1. third transition state in the aqueous cleavage of the Si-Si bond of SiF3-SiH3 (a cluster model of silicon) by OH⁻ with N(CH3)4⁺, 3 further explicit waters, etchant at 1 mol/L, its parts already together, associative path; at this point: 2 H transfers: ωB97M-V/SMD//B3LYP-D4 intrinsic atomic orbital charge on the central Si 2.10 e, intrinsic atomic orbital charge on the leaving Si -0.09 e